First-principles data

- tantalum(IV) carbide (Fm3̄m), argon interstitial, most stable site, Ar takes a site of C and pushes that atom out, Ar next to 6 C and 6 Ta, host C displaced off the lattice sites: DFT-r2SCAN minimum Ar-C distance 2.38 Å, minimum Ar-Ta distance 2.45 Å, d(Ar–V_C) with the vacancy at the nearest ideal C site 0.24 Å